DFT results

With PBEsol, we obtain for La3Sc3As2S (Cm) a calculated energy gap of 0.00 eV.